| formula | symmetry | method | result | experimental value |
|---|---|---|---|---|
| ErCl3 | Fddd, no. 70 | r²SCAN+rVV10 | density 3.84 g/cm³; energy above competing phases 16 meV/atom | ErCl3 (monoclinic, C2/m): density = 3.77 g/cm³ (298 K, X-ray density) |
| KNaLiP7 | Pbca, no. 61 | r2SCAN meta-GGA | density 1.78 g/cm³; energy above competing phases 15 meV/atom; cohesive energy 3.17 eV/atom | - |
| BaAg3Au2 | P6/mmm | r2SCAN meta-GGA | density 10.53 g/cm³; energy above competing phases 57 meV/atom; cohesive energy 3.26 eV/atom; states at Fermi level 0.49 per eV per atom | - |
| Mg10N | R-3m, no. 166 | r2SCAN meta-GGA | density 1.89 g/cm³; energy above competing phases 29 meV/atom; cohesive energy 2.17 eV/atom; states at Fermi level 0.29 per eV per atom | - |
| ZnSi2B12 | Pnma, no. 62 | r2SCAN meta-GGA | density 2.98 g/cm³; cohesive energy 5.71 eV/atom | - |
| Zr2BAs | P63/mmc, no. 194 | r2SCAN meta-GGA | density 6.34 g/cm³; energy above competing phases 159 meV/atom; cohesive energy 6.10 eV/atom; states at Fermi level 0.27 per eV per atom | - |
| LaTe | P-6m2, no. 187 | r2SCAN meta-GGA | density 6.33 g/cm³; cohesive energy 4.85 eV/atom; states at Fermi level 0.393 per eV per atom | LaTe (cubic, Fm-3m): density = 6.68 g/cm³ (theoretical density) |
| HgIn2Se4 | I-4 | r²SCAN+rVV10 | density 6.20 g/cm³; energy above competing phases -22 meV/atom; cohesive energy 2.98 eV/atom | density = 6.3 g/cm³ (defect chalcopyrite) |
| RaN4 | Pnma | r2SCAN meta-GGA | density 5.38 g/cm³; energy above competing phases 52 meV/atom; cohesive energy 4.40 eV/atom; states at Fermi level 0.41 per eV per atom | - |
| Mg3InGaTe4 | I-4m2, no. 119 | r²SCAN+rVV10 | density 4.28 g/cm³; cohesive energy 3.09 eV/atom; states at Fermi level 0.017 per eV per atom | - |
| TiVC2 | Pmmn, no. 59 | r2SCAN meta-GGA | density 5.38 g/cm³; energy above competing phases 36 meV/atom; cohesive energy 6.90 eV/atom; states at Fermi level 0.42 per eV per atom | - |
| ScZr2Nb12 | I4/mmm, no. 139 | r2SCAN meta-GGA | density 7.74 g/cm³; energy above competing phases 34 meV/atom; cohesive energy 6.14 eV/atom; states at Fermi level 1.41 per eV per atom | - |
| Mg2Zr5O12 | P-1, no. 2 | r2SCAN meta-GGA | density 5.20 g/cm³; energy above competing phases 47 meV/atom; cohesive energy 6.99 eV/atom | - |
| Na3Au2 | P42/mnm, no. 136 | r2SCAN meta-GGA | density 6.61 g/cm³; energy above competing phases 29 meV/atom; cohesive energy 2.31 eV/atom; states at Fermi level 0.25 per eV per atom | - |
| NbSe2 | R-3m | r²SCAN+D4 | density 6.08 g/cm³; energy above competing phases 54 meV/atom; states at Fermi level 0.65 per eV per atom | NbSe2 (P63/mmc): density = 6.3 g/cm³ |
| LiNiCr(PO4)2 | Pmn21, no. 31 | r²SCAN+U | density 3.94 g/cm³; energy above competing phases 16 meV/atom | - |
| Re8CuAl5 | P4mm, no. 99 | r2SCAN meta-GGA | density 14.24 g/cm³; energy above competing phases 51 meV/atom; cohesive energy 6.13 eV/atom; states at Fermi level 0.35 per eV per atom | - |
| Cd4SeS3 | R3m | r²SCAN+rVV10 | density 5.02 g/cm³; energy above competing phases 7 meV/atom; cohesive energy 2.92 eV/atom | - |
| SrCd2Sb2 | Pnma, no. 62 | r2SCAN meta-GGA | density 6.02 g/cm³; energy above competing phases 87 meV/atom; cohesive energy 2.37 eV/atom | - |
| CdNiPt2O6 | Cmmm, no. 65 | r²SCAN+U | density 9.76 g/cm³; energy above competing phases 35 meV/atom | - |
| KSbP2S6 | P21, no. 4 | r2SCAN meta-GGA | density 2.69 g/cm³; energy above competing phases -25 meV/atom; cohesive energy 3.37 eV/atom | - |
| V3AlB8 | P-6m2, no. 187 | r2SCAN meta-GGA | density 4.37 g/cm³; energy above competing phases 67 meV/atom; cohesive energy 6.12 eV/atom; states at Fermi level 0.34 per eV per atom | - |
| InAlF6 | R-3, no. 148 | r2SCAN meta-GGA | density 4.24 g/cm³; energy above competing phases 0 meV/atom; cohesive energy 4.75 eV/atom | - |
| ZrTaC2 | P4/nmm, no. 129 | r2SCAN meta-GGA | density 10.24 g/cm³; energy above competing phases 49 meV/atom; cohesive energy 8.07 eV/atom; states at Fermi level 0.21 per eV per atom | - |
| Ti4TaN3 | Cmcm, no. 63 | r2SCAN meta-GGA | density 7.40 g/cm³; cohesive energy 6.63 eV/atom; states at Fermi level 0.569 per eV per atom | - |
| Pa2Fe3Co | P63/mmc, no. 194 | r2SCAN meta-GGA | density 12.29 g/cm³; energy above competing phases 29 meV/atom; cohesive energy 5.31 eV/atom; states at Fermi level 1.08 per eV per atom | - |
| Li2PdPtBe4 | P4/mmm, no. 123 | r2SCAN meta-GGA | density 6.85 g/cm³; energy above competing phases 64 meV/atom; cohesive energy 3.92 eV/atom; states at Fermi level 0.29 per eV per atom | - |
| Al6Si6B7N7Se6 | P3 | r²SCAN+rVV10 | density 2.90 g/cm³; energy above competing phases 35 meV/atom; cohesive energy 5.47 eV/atom | - |
| VWO4 | Pc, no. 7 | r²SCAN+U+rVV10 | density 7.68 g/cm³; energy above competing phases 31 meV/atom | - |
| Bi2Mn2O7 | I-42d, no. 122 | r²SCAN+U | density 8.03 g/cm³ | - |
| Sc2HfTi6 | P6/mmm, no. 191 | r2SCAN meta-GGA | density 5.33 g/cm³; energy above competing phases 38 meV/atom; cohesive energy 4.69 eV/atom; states at Fermi level 0.66 per eV per atom | - |
| NaPtIr2O6 | Cmmm, no. 65 | DFT (PBEsol) | density 10.12 g/cm³; energy above competing phases 2 meV/atom; states at Fermi level 0.37 per eV per atom | - |